Crystal & Symmetry & System & Theory & Remark & Net p spin on the atom (in its PAW sphere) [electrons] \\
\hline
HfO2 (hafnium(IV) oxide) & Pca2_1 & W_Hf, charge -3, spin 1/2, about C1 symmetry, nucleus: O with 3 Hf at 2.03 to 2.15 Å, 3.11 Å from the atom with the most spin & DFT-HSE06 & the electron may be partly the host's own & 0.015 \\
alpha-quartz germanium(IV) oxide & P3_121 & Ti_Ge, charge +1, spin 1/2, about C1 symmetry, nucleus: O with 1 Ge at 1.85 Å and 1 Ti at 1.99 Å, with the most spin & DFT-HSE06 & a lower, rearranged state exists & 0.699 \\
monoclinic ZrO2 & P21/c & Rh on Zr's site, charge +2, spin 3/2, about C1 symmetry, nucleus: O with 1 Rh at 1.83 Å and 2 Zr at 2.29 to 2.56 Å, 1.83 Å from the atom with the most spin & DFT-HSE06 & a lower, rearranged state exists & 0.463 \\
AlN (aluminium nitride) & - & Zr_Al-V_Al, charge 0, spin 1, about Cs symmetry, nucleus: N with 3 Al at 1.87 to 1.89 Å, with the most spin, mean of 2 alike & DFT-HSE06 & - & 0.525 \\
monoclinic gallium sesquioxide & - & C_O-Mg_Ga, charge +2, spin 1/2, on the O site with 3 Ga at a mean 1.91 Å and the Ga site with 6 O at a mean 2.00 Å, about C1 symmetry, nucleus: O with 1 C at 1.37 Å and 2 Ga at 1.94 to 2.19 Å, 1.37 Å from the atom with the most spin & DFT-HSE06 & - & 0.055 \\
theta-aluminum(III) oxide & C2/m & Mg_Al, charge +1, spin 1, on the Al site with 6 O at a mean 1.93 Å, about Cs symmetry, nucleus: O with 2 Al at 1.73 Å and 1 Mg at 1.94 Å, 2.82 Å from the atom with the most spin & DFT-HSE06 & - & 0.046 \\
HfSiO4 (hafnium(IV) silicate) & I4_1/amd & B_Si-B_Si, charge -1, spin 1/2, about C1 symmetry, nucleus: O with 1 B at 1.50 Å and 2 Hf at 2.08 to 2.22 Å, 2.86 Å from the atom with the most spin & DFT-HSE06 & this charge is never the stable one & 0.024 \\
cubic Y2O3 & Ia-3 & Ge on Y's site next to Si on Y's site, charge +1, spin 1/2, on the Y site with 6 O at a mean 2.28 Å and the Y site with 6 O at a mean 2.28 Å, about C1 symmetry, nucleus: O with 1 Ge at 1.82 Å and 2 Y at 2.24 to 2.30 Å, 1.82 Å from the atom with the most spin & DFT-HSE06 & this charge is never the stable one & 0.074 \\
ZnO (zinc monoxide) & - & Rh_Zn, charge 0, spin 3/2, about C3v symmetry, nucleus: O with 3 Zn at 1.96 Å and 1 Rh at 2.12 Å, 2.12 Å from the atom with the most spin, mean of 3 alike & DFT-HSE06 & - & 0.109 \\
HfZrO4 (hafnium zirconate) & Pc & F_O-Mg_Hf, polar orthorhombic phase, Hf and Zr in alternate (001) planes, charge 0, spin 1/2, on the O site with 1 Hf and 2 Zr at a mean 2.11 Å, about C1 symmetry, nucleus: O with 1 Mg at 2.10 Å, 1 Hf at 2.26 Å and 1 Zr at 2.27 Å, with the most spin & DFT-HSE06 & this charge is never the stable one & 0.678 \\
α-quartz silicon(IV) oxide & - & Cd_Si, charge +2, spin 2, about C2 symmetry, nucleus: O with 2 Si at 1.59 to 1.64 Å, 2.48 Å from the atom with the most spin, mean of 2 alike & DFT-HSE06 & a lower, rearranged state exists; the ground state is unsure & 0.059 \\